Calculated properties

| compound | case | method | remark | result |
|---|---|---|---|---|
| CH3OH* dissociation to CH3O* + H* on O/Ru(0001) with 5.9 O atoms/nm² | lateral cell area: 1.02 nm² | harmonic transition-state theory on optB88-vdW//rev-vdW-DF2 | the same calculation in rev-vdW-DF2 missed its lab check on clean surfaces' barriers | log10 of the forward rate constant in s⁻¹ (200 °C) 3.6; log10 of the forward rate constant in s⁻¹ (300 °C) 5.3; log10 of the forward rate constant in s⁻¹ (400 °C) 6.4; log10 of the backward rate constant in s⁻¹ (300 °C, per site at unit coverages) 6.5 |
| reaction Ir(C2H4)2(Cp)* → Ir(C2H4)(Cp)* + C2H4* on Ir(100) | - | harmonic transition-state theory on optB88-vdW//rev-vdW-DF2 | the same calculation in rev-vdW-DF2 missed its lab check on barriers | log10 of the forward rate constant in s⁻¹ (200 °C) 1.1; log10 of the forward rate constant in s⁻¹ (300 °C) 3.5; log10 of the forward rate constant in s⁻¹ (400 °C) 5.2; log10 of the reaction probability per collision from the gas (300 °C) -0.6 |
| the reaction RhCl(CO)* → RhCl* + CO* on Rh(211) precovered with 5.6 CO per nm² | 1.07 nm² cell | harmonic transition-state theory on rev-vdW-DF2 | this method missed its lab check on clean surfaces' barriers; an adsorbed state may be short-lived; the saddle has no imaginary mode on a rigid slab; the saddle is mainly another motion than the bond's breaking | log10 of the forward rate constant in s⁻¹ (200 °C) 10.4; log10 of the forward rate constant in s⁻¹ (300 °C) 10.7; log10 of the forward rate constant in s⁻¹ (400 °C) 10.9 |